ZnEt2 adsorbed on Pt(111), with a quarter layer of O in fcc hollows (2×2), coverage 0.94 per nm², reacted: split into ZnC2H5 (on O and Pt) and C2H5 (on O), 1 Zn-C bond opened / vdW-DF2 (remark: not checked against measurements; other products may be lower) / reactive adsorption energy E_ads vs. gas-phase adsorbate (more negative = stronger binding): -2.34 eV
N2O adsorbed on bare Ni(111), coverage 1.20 per nm², reacted: split into N2 (on Ni) and O (on Ni), 1 N-O bond opened / rev-vdW-DF2 (remark: the same calculation in r2SCAN+rVV10 missed its lab check; other products may be lower) / reactive adsorption energy E_ads vs. gas-phase adsorbate (more negative = stronger binding): -3.29 eV
Ta(NtBu)(NEt2)3 adsorbed on hydroxylated β-Ga2O3(010), with 5.8 terminal OH and 5.8 bridging OH per nm², coverage 0.49 per nm², reacted: TaC16H40N4 (with H from the surface, on O) / r²SCAN+rVV10 (remark: not checked against measurements; other products may be lower) / reactive adsorption energy E_ads vs. gas-phase adsorbate (more negative = stronger binding): -2.12 eV
CF3 at the mono-H-terminated Si(111) surface, one H per topmost Si, coverage 0.87 per nm², reacted: CHF3 (with H from the surface, unbound) / r²SCAN+rVV10 (remark: not checked against measurements; other products may be lower) / reactive adsorption energy E_ads vs. gas-phase adsorbate (more negative = stronger binding): -1.30 eV
atomic N adsorbed on GaN(0001), with H on three in four of the top Ga atoms, coverage 0.95 per nm², reacted: NH2 (with H2 from the surface, on Ga) / r²SCAN+rVV10 (remark: not checked against measurements; the slab has an unscreened polarization field; other products may be lower) / reactive adsorption energy E_ads vs. gas-phase adsorbate (more negative = stronger binding): -4.89 eV
GeCl4 adsorbed at the bare (-111) face of monoclinic ZrO2, coverage 0.75 per nm², reacted: split into GeCl3 (on O and Zr) and Cl (on Zr), 1 Ge-Cl bond opened / rev-vdW-DF2//r²SCAN+rVV10 (remark: not checked against measurements; other products may be lower) / reactive adsorption energy E_ads vs. gas-phase adsorbate (more negative = stronger binding): -2.06 eV
SiH3(NiPr2) on hydroxylated wurtzite-phase ZnO(0001) carrying 5.6 μ-OH groups per nm², coverage 0.92 per nm², reacted: split into SiC6H16N (on O) and H (on Zn), 1 Si-H bond opened / ωB97M-V//r²SCAN+rVV10 (remark: not checked against measurements; the slab has an unscreened polarization field; other products may be lower) / reactive adsorption energy E_ads vs. gas-phase adsorbate (more negative = stronger binding): -2.07 eV
InMe3 adsorbed on bare amorphous HfO2, coverage 0.84 per nm², reacted: split into InC2H6 (on O) and CH3 (on Hf), 1 In-C bond opened / r²SCAN+rVV10 (remark: not checked against measurements; one small patch, and a learned potential made the glass; other products may be lower) / reactive adsorption energy E_ads vs. gas-phase adsorbate (more negative = stronger binding): -2.18 eV
GaEt3 adsorbed on bare β-Si3N4(0001), coverage 0.67 per nm², reacted: split into GaC2H5 (on N) and 2 × C2H5 (on Si), 2 Ga-C bonds opened / ωB97M-V//r²SCAN+rVV10 (remark: not checked against measurements; the surface is metastable, as it has a lower form; other products may be lower) / reactive adsorption energy E_ads vs. gas-phase adsorbate (more negative = stronger binding): -5.94 eV
NF3 adsorbed on bare In0.5Ga0.5As(110), coverage 0.69 per nm², reacted: split into NF2 (on As) and F (on Ga and In), 1 F-N bond opened / rev-vdW-DF2//r²SCAN+rVV10 (remark: the same calculation in r2SCAN+rVV10 missed its lab check; the alloy is an ordered stand-in; other products may be lower) / reactive adsorption energy E_ads vs. gas-phase adsorbate (more negative = stronger binding): -2.32 eV
SiH2(NHtBu)2 adsorbed on Ge(100)-(2×1), with one OH and one H on each dimer, and every OH on the same side of the row, coverage 0.39 per nm², reacted: split into SiC8H22N2O (with OH from the surface, unbound) and H (on Ge), 1 Si-H bond opened / rev-vdW-DF2//r²SCAN+rVV10 (remark: not checked against measurements; other products may be lower) / reactive adsorption energy E_ads vs. gas-phase adsorbate (more negative = stronger binding): -1.41 eV
α-cristobalite SiO2(101) with 4.9 Cl per nm² and adsorbed O3, coverage 0.61 per nm², reacted: O3Cl (with Cl from the surface, on Si) / HSE06-D3//r²SCAN+rVV10 (remark: not checked against measurements; other products may be lower) / reactive adsorption energy E_ads vs. gas-phase adsorbate (more negative = stronger binding): -0.34 eV